Calculated properties

| Formula | Space group | Functional | Electron band mass [m₀] |
|---|---|---|---|
| GeSiO4 | Fdd2 | PBEsol | 0.50 |